DFT results

## Ni9SbSi2 in P4/mmm, no. 123, Vac(Sb)⁰ center, 48-atom cell
r2SCAN results
mean outward shift of the defect site's first shell of neighbours: -0.065 Å
largest shift of a host atom: 0.102 Å

## AlMnNiRu in F-43m, no. 216, Al(Ru)⁰ center, 32-atom cell
r2SCAN results
mean outward shift of the defect site's first shell of neighbours: 0.036 Å
largest shift of a host atom: 0.083 Å

## CSc4Se3 in Cmmm, no. 65, Vac(Sc)⁰ center (13-fold site), 32-atom cell
r2SCAN results
remark: doubtful: a label or description may not fit the structure that was computed
mean outward shift of the defect site's first shell of neighbours: 0.277 Å

## TiWMoAl in F-43m, neutral Ti-on-Al antisite, 32-atom cell
r2SCAN results
mean outward shift of the defect site's first shell of neighbours: -0.064 Å
largest shift of a host atom: 0.072 Å

## IrLi3O4 in P-1, no. 2, Vac(O)⁰ center (next to 2 Ir and 4 Li), 32-atom cell
r2SCAN results
mean outward shift of the defect site's first shell of neighbours: 0.022 Å
largest shift of a host atom: 0.171 Å

## lithium yttrium tungstate in P2/c, no. 13, W(Y)⁰ center, 48-atom cell
r2SCAN results
mean outward shift of the defect site's first shell of neighbours: -0.170 Å
largest shift of a host atom: 0.258 Å

## Pd6Pt2V in Fmmm, no. 69, Va(Pd)⁰ center (next to 8 Pd, 2 Pt and 2 V), 27-atom cell
r2SCAN results
mean outward shift of the defect site's first shell of neighbours: -0.051 Å
largest shift of a host atom: 0.157 Å

## ordered Sr0.75Ca0.25Al2 in Cm, no. 8, Vac(Al)⁰ center (site 1 of 4), 36-atom cell
r2SCAN results
mean outward shift of the defect site's first shell of neighbours: 0.071 Å
largest shift of a host atom: 0.129 Å